Calculated properties

Task: estimate the r²SCAN+U result for FeV3Sb2(PO4)6 in P1.
Answer: conduction-band density-of-states effective mass 18 mₑ, conduction-band effective DOS at 300 K 1.9e+21 cm⁻³, ΔE to next CB (same spin) 0.03 eV, energy separation to the opposite-spin conduction band minimum 0.36 eV, m_h 12 mₑ and m*_DOS,h 8.3 mₑ

Task: estimate the r²SCAN result for Cs2Te2O5 in Pbca, no. 61.
Answer: conduction-band density-of-states effective mass 1.8 mₑ, conduction-band effective DOS at 300 K 6.2e+19 cm⁻³, energy separation between the two lowest conduction bands 0.00 eV, m_h 1.1 mₑ, m*_DOS,h 1.2 mₑ and N_v at 300 K 3.3e+19 cm⁻³

Task: estimate the r²SCAN result for CdPdTeO6 in P-31c, no. 163.
Answer: conduction-band density-of-states effective mass 5.3 mₑ, conduction-band effective DOS at 300 K 3.1e+20 cm⁻³, energy separation between the two lowest conduction bands 0.09 eV, m_h 3.5 mₑ, m*_DOS,h 9.1 mₑ and N_v at 300 K 6.9e+20 cm⁻³

Q: What does r²SCAN+rVV10 give for CsLiTiCl6 in P312?
A: The conduction-band density-of-states effective mass is 15 mₑ, the conduction-band effective DOS at 300 K is 1.4e+21 cm⁻³, the energy separation between the two lowest conduction bands is 0.00 eV, the m_h is 9.6 mₑ, the m*_DOS,h is 13 mₑ and the N_v at 300 K is 1.2e+21 cm⁻³.

Q: What does r²SCAN+rVV10 give for CsPaSb2 in R-3m?
A: The conduction-band density-of-states effective mass is 15 mₑ, the conduction-band effective DOS at 300 K is 1.4e+21 cm⁻³, the energy separation between the two lowest conduction bands is 0.03 eV, the m_h is 1.3 mₑ, the m*_DOS,h is 7.6 mₑ and the N_v at 300 K is 5.2e+20 cm⁻³.

Task: estimate the r²SCAN+U result for TaWO4 in Cmmm, no. 65.
Answer: conduction-band density-of-states effective mass 2.5 mₑ, conduction-band effective DOS at 300 K 1e+20 cm⁻³, ΔE to next CB (same spin) 1.06 eV, m_h 1.8 mₑ, m*_DOS,h 3.2 mₑ and N_v at 300 K 1.4e+20 cm⁻³

Task: estimate the r²SCAN+rVV10 result for PtC10N2H8Cl4 in P-1.
Answer: conduction-band density-of-states effective mass 2.7 mₑ, conduction-band effective DOS at 300 K 1.1e+20 cm⁻³, energy separation between the two lowest conduction bands 0.46 eV, m*_DOS,h 20 mₑ, N_v at 300 K 2.3e+21 cm⁻³ and energy separation between the two highest valence bands 0.24 eV

Task: estimate the r²SCAN result for Nb3O7F in Cmmm, no. 65.
Answer: conduction-band density-of-states effective mass 1.4 mₑ, conduction-band effective DOS at 300 K 4.3e+19 cm⁻³, energy separation between the two lowest conduction bands 0.57 eV, m_h 2.4 mₑ, m*_DOS,h 4.8 mₑ and N_v at 300 K 2.6e+20 cm⁻³

Q: What does r²SCAN+U give for Bi2MgMnO6 in P21/c, no. 14?
A: The conduction-band density-of-states effective mass is 1.0 mₑ, the conduction-band effective DOS at 300 K is 2.5e+19 cm⁻³, the ΔE to next CB (same spin) is 0.32 eV, the m_h is 1.4 mₑ, the m*_DOS,h is 1.6 mₑ and the N_v at 300 K is 5.3e+19 cm⁻³.

Q: What does r²SCAN give for K4Pu3ZrO12 in Im-3m, no. 229?
A: The conduction-band density-of-states effective mass is 11 mₑ, the conduction-band effective DOS at 300 K is 9.6e+20 cm⁻³, the ΔE to next CB (same spin) is 0.02 eV, the m_h is 12 mₑ, the m*_DOS,h is 6.2 mₑ and the N_v at 300 K is 3.9e+20 cm⁻³.

Q: What does r²SCAN give for Li4SmY3S8 in R-3m?
A: The conduction-band density-of-states effective mass is 1.1 mₑ, the conduction-band effective DOS at 300 K is 2.7e+19 cm⁻³, the energy separation between the two lowest conduction bands is 0.00 eV, the m_h is 0.98 mₑ, the m*_DOS,h is 2.7 mₑ and the N_v at 300 K is 1.1e+20 cm⁻³.

Task: estimate the r²SCAN+rVV10 result for Rb5BiO4F2 in Amm2.
Answer: conduction-band density-of-states effective mass 0.87 mₑ, conduction-band effective DOS at 300 K 2.1e+19 cm⁻³, energy separation between the two lowest conduction bands 2.44 eV, m_h 7.0 mₑ, m*_DOS,h 12 mₑ and N_v at 300 K 1.1e+21 cm⁻³